Simulation summary

When an O atom (bonded to 2 In, 1 Ga and 1 Zn at 1.83 to 2.54 Å) in reduced-density amorphous InGaZnO4 (ρ = 5.24 g cm⁻³) (quenched, defect-free, sample ID 5) is calculated with r2SCAN with semicore states (remark: such values missed their lab check; a learned potential made the glass; the sign means little, as η is near 1), the ¹⁷O NMR quadrupolar coupling parameter C_Q is -2.14 MHz.